| formula | symmetry | functional | calculated band gap [eV] |
|---|---|---|---|
| ordered K1.5Na0.5TlI3 | #12 | r2SCAN+rVV10 | 3.66 |
| TlHgNpBr6 | #149 | r2SCAN+rVV10 | 0.74 |